First-principles data

We ran PBEsol on wurtzite-type ZnO with magnesium substituted on 16.7% of the cation sites (uniform switching path through layered-hexagonal, (0001) film, ε_biax = +2%, one quasirandom Zn40Mg8O48 cell) (remark: not checked against measurements) and found that its polarization reversal barrier is 130.3 meV per formula unit and its energy of the switched state referenced to the as-built state, dopants staying on the same sites is -0.1 meV per formula unit.

We ran PBEsol on polar orthorhombic (Pca21) ZrO2 with Mo on 6.25% of the cation sites and compensating vacancies on 3.12% of the cation sites (stress-free, one quasi-random Zr29Mo2O64 cell, lowest unconstrained path found for polarization reversal in 32 formula units) (remark: not checked against measurements) and found that its polarization reversal barrier is 21.5 meV per formula unit.

When wurtzite-type AlN with gadolinium substituted on 16.7% of the cation sites (uniform switching path through layered-hexagonal, (0001) film, ε_biax = +3%, one quasirandom Al40Gd8N48 cell) is calculated with LDA (remark: not checked against measurements), the polarization reversal barrier is 218.9 meV per formula unit and the energy of the switched state referenced to the as-built state, dopants staying on the same sites is 3.7 meV per formula unit.

When polar orthorhombic (Pca21) Hf0.5Zr0.5O2 with Ge on 3.12% of the cation sites (zero stress, one Zr16Hf15GeO64 SQS supercell, coherent switching, oxygen moving across the cation planes, Pbcm pathway) is calculated with HSE06 on r2SCAN+rVV10 geometries (remark: not checked against measurements), the polarization reversal barrier is 185.7 meV per formula unit.

We ran r²SCAN on polar orthorhombic (Pca21) Hf0.5Zr0.5O2 with Ce on 6.25% of the cation sites (uniform cation-plane-crossing switching path through Pbcm (oxygen crosses), (111) film, ε_biax = -3%, one quasirandom Hf15Zr15Ce2O64 cell) (remark: not checked against measurements) and found that its polarization reversal barrier is 131.2 meV per formula unit, its energy of the switched state referenced to the as-built state, dopants staying on the same sites is 9.6 meV per formula unit and its switched charge density along c divided by two (P_s) is 67.6 μC cm⁻².

When polar orthorhombic (Pca21) HfO2 with Ce on 6.25% of the cation sites ((111) film at -1% biaxial strain, one quasi-random Hf30Ce2O64 cell, uniform polarization reversal with the polar and spacer layers swapping roles) is calculated with HSE06 on r2SCAN+rVV10 geometries (remark: not checked against measurements; may be too low, as this method's own top may lie elsewhere; another path to the same state is lower), the polarization reversal barrier is 53.6 meV per formula unit.

We ran r²SCAN on wurtzite GaN with Sc on 33.3% of the cation sites ((0001) film at +1% biaxial strain, one quasi-random Ga32Sc16N48 cell, uniform polarization reversal through the layered hexagonal structure) (remark: not checked against measurements) and found that its polarization reversal barrier is 272.5 meV per formula unit and its energy of the switched state referenced to the as-built state, dopants staying on the same sites is 0.7 meV per formula unit.

When polar orthorhombic (Pca21) HfO2 with Si on 6.25% of the cation sites ((001) epitaxial film, biaxial strain of -2%, alloy modelled by one Hf30Si2O64 SQS, spatially uniform switching via a tetragonal structure) is calculated with r2SCAN+rVV10 (remark: not checked against measurements; the tetragonal structure is distorted), the polarization reversal barrier is 60.9 meV per formula unit, the energy of the switched state referenced to the as-built state, dopants staying on the same sites is 8.8 meV per formula unit and the switched charge density along c divided by two (P_s) is 52.2 μC cm⁻².

We ran LDA on wurtzite-type ZnO with cadmium substituted on 16.7% of the cation sites (fully relaxed, one Zn40Cd8O48 SQS, uniform switching through the layered hexagonal (P6_3/mmc) structure) (remark: not checked against measurements) and found that its polarization reversal barrier is 117.6 meV per formula unit, its energy of the switched state referenced to the as-built state, dopants staying on the same sites is 0.4 meV per formula unit and its switched charge density along c divided by two (P_s) is 84.3 μC cm⁻².

We ran r2SCAN+rVV10 on polar Pca2₁ Hf0.5Zr0.5O2 containing Pb on 6.25% of cation sites together with compensating O-site vacancies on 3.12% of O sites (zero stress, single Hf15Zr15Pb2O62 SQS, lowest-energy unconstrained switching path found, 32 f.u. reversed) (remark: not checked against measurements) and found that its polarization reversal barrier is 29.2 meV per formula unit.

We ran HSE06 on r2SCAN+rVV10 geometries on Al- and F-doped o-HfO2 (Pca2₁), Al on 6.25% of cation sites and F on 3.12% of anion sites (zero stress, one Hf30Al2O62F2 SQS supercell, coherent switching, oxygen moving across the cation planes, Pbcm pathway) (remark: not checked against measurements) and found that its polarization reversal barrier is 182.0 meV per formula unit.

We ran r²SCAN on Pca2_1 Hf0.5Zr0.5O2:(Y,Ge) with 6.25% Y and 3.12% Ge on the cation sublattice and 1.56% charge-compensating V_O on the O sublattice (zero stress, single Zr15Hf14Y2GeO63 SQS, lowest-energy unconstrained switching path found, 32 f.u. reversed) (remark: not checked against measurements) and found that its polarization reversal barrier is 30.7 meV per formula unit.

When Gd,Ta-codoped polar orthorhombic ZrO2 (Pca2₁) with 6.25% Gd and 6.25% Ta on the cation sites (zero stress, one Zr28Gd2Ta2O64 SQS supercell, coherent switching, oxygen moving across the cation planes, Pbcm pathway) is calculated with r²SCAN (remark: not checked against measurements), the polarization reversal barrier is 136.0 meV per formula unit, the energy of the switched state referenced to the as-built state, dopants staying on the same sites is 0.0 meV per formula unit and the switched charge density along c divided by two (P_s) is 68.1 μC cm⁻².

When HfO2 in the polar orthorhombic Pca2_1 structure doped with Si at 3.12% of cation sites and containing uncompensated O vacancies at 1.56% of O sites (unstressed, one Hf31SiO63 SQS, uniform polarization inversion, polar → tetragonal → reversed polar) is calculated with r2SCAN+rVV10 (remark: not checked against measurements), the polarization reversal barrier is 53.7 meV per formula unit, the energy of the switched state referenced to the as-built state, dopants staying on the same sites is 13.8 meV per formula unit and the switched charge density along c divided by two (P_s) is 50.3 μC cm⁻².

We ran LDA on polar Pca2₁ Hf0.5Zr0.5O2 containing Zn on 3.12% of cation sites together with compensating O-site vacancies on 1.56% of O sites (zero stress, single Zr16Hf15ZnO63 SQS, lowest-energy unconstrained switching path found, 32 f.u. reversed) (remark: not checked against measurements) and found that its polarization reversal barrier is 33.0 meV per formula unit.

We ran LDA on polar orthorhombic (Pca21) ZrO2 with Y on 6.25% of the cation sites and Nb on 6.25% of the cation sites ((001) film at -2% biaxial strain, one quasi-random Zr28Y2Nb2O64 cell, uniform polarization reversal through the tetragonal structure) (remark: not checked against measurements) and found that its polarization reversal barrier is 29.4 meV per formula unit, its energy of the switched state referenced to the as-built state, dopants staying on the same sites is -3.5 meV per formula unit and its switched charge density along c divided by two (P_s) is 61.2 μC cm⁻².

When polar Pca2₁ ZrO2 containing Mg on 3.12% of cation sites together with compensating O-site vacancies on 1.56% of O sites (uniform cation-plane-crossing switching path through Pbcm (oxygen crosses), (001) film, ε_biax = 0%, one quasirandom Zr31MgO63 cell) is calculated with LDA (remark: not checked against measurements), the polarization reversal barrier is 128.8 meV per formula unit, the energy of the switched state referenced to the as-built state, dopants staying on the same sites is 0.0 meV per formula unit and the switched charge density along c divided by two (P_s) is 65.5 μC cm⁻².

We ran HSE06 on r2SCAN+rVV10 geometries on Pca2_1 ZrO2:(Y,Ga) with 3.12% Y and 3.12% Ga on the cation sublattice and 1.56% charge-compensating V_O on the O sublattice (unstressed, one Zr30YGaO63 SQS, uniform polarization inversion, polar → tetragonal → reversed polar) (remark: not checked against measurements) and found that its polarization reversal barrier is 23.9 meV per formula unit.

When polar Pca2₁ HfO2 containing Ca on 3.12% of cation sites together with compensating O-site vacancies on 1.56% of O sites ((001)-oriented film at +2% biaxial strain, single Hf31CaO63 special quasirandom structure, lowest unconstrained polarization-switching path found for 32 formula units) is calculated with PBEsol (remark: not checked against measurements; the path passes a structure below both polar states; its saddle is one of uniform reversal), the polarization reversal barrier is 14.9 meV per formula unit.

We ran PBEsol on wurtzite-structure AlN containing 8.33 at.% magnesium and 8.33 at.% silicon relative to total cations (fully relaxed, one Al40Mg4Si4N48 SQS, uniform switching through the layered hexagonal (P6_3/mmc) structure) (remark: not checked against measurements) and found that its polarization reversal barrier is 187.3 meV per formula unit, its energy of the switched state referenced to the as-built state, dopants staying on the same sites is 2.0 meV per formula unit and its switched charge density along c divided by two (P_s) is 134.0 μC cm⁻².

We ran HSE06 on r2SCAN+rVV10 geometries on La- and F-doped o-ZrO2 (Pca2₁), La on 3.12% of cation sites and F on 1.56% of anion sites (unstressed, one Zr31LaO63F SQS, uniform polarization inversion, polar → tetragonal → reversed polar) (remark: not checked against measurements) and found that its polarization reversal barrier is 38.0 meV per formula unit.

We ran LDA on wurtzite Al0.67Sc0.33N with Ga on 16.7% of the cation sites ((0001) film at -2% biaxial strain, one quasi-random Al24Sc16Ga8N48 cell, lowest unconstrained path found for polarization reversal in 48 formula units) (remark: not checked against measurements) and found that its polarization reversal barrier is 78.7 meV per formula unit.

When polar Pca2₁ ZrO2 containing Sc on 6.25% of cation sites together with compensating O-site vacancies on 1.56% of O sites ((001)-oriented film at 0% biaxial strain, single Zr30Sc2O63 special quasirandom structure, lowest unconstrained polarization-switching path found for 32 formula units) is calculated with r²SCAN (remark: not checked against measurements; the path passes a structure below both polar states), the polarization reversal barrier is 30.3 meV per formula unit.

We ran r2SCAN+rVV10 on wurtzite-type AlN with scandium substituted on 16.7% of the cation sites ((0001)-oriented film at +3% biaxial strain, single Al40Sc8N48 special quasirandom structure, lowest unconstrained polarization-switching path found for 48 formula units) (remark: not checked against measurements) and found that its polarization reversal barrier is 60.0 meV per formula unit.